L10 NiCu (space group No. 123) by PW91 (remark: doubtful) => density of states within about 0.2 eV of the Fermi level 1.211 states/eV per atom
PrYAl₄ (space group No. 216), +1% biaxial strain in the (001) plane by PBE => density of states within about 0.2 eV of the Fermi level 1.726 states/eV per atom, spin polarisation near the Fermi level 61.51 %, largest spin moment on one atom 2.041 μB, mean in-plane stress, positive in tension 1.617 GPa
VSiC₂ (space group No. 186), on the lattice of ZrSiC2 by r2SCAN => density of states within about 0.2 eV of the Fermi level 0.608 states/eV per atom
NbCrP₈ (space group No. 5) by PBEsol => density of states within about 0.2 eV of the Fermi level 0.274 states/eV per atom
La₂RuAlO₆ (space group No. 148), -1.5% uniaxial strain along [0001] by LDA (VWN) => density of states within about 0.2 eV of the Fermi level 0.473 states/eV per atom, spin polarisation near the Fermi level -76.76 %, largest spin moment on one atom 0.599 μB
IrRhAl (space group No. 47) by AM05 (remark: doubtful) => density of states within about 0.2 eV of the Fermi level 1.034 states/eV per atom
FeNbSe4 (space group P2/m), on the lattice of FeNbS4 by rev-vdW-DF2 => density of states within about 0.2 eV of the Fermi level 0.586 states/eV per atom, spin polarisation near the Fermi level -13.84 %, largest spin moment on one atom 0.324 μB
Li₃TaAs₂Cl₂ (space group No. 42), at 3 GPa by revPBE (remark: doubtful) => density of states within about 0.2 eV of the Fermi level 0.321 states/eV per atom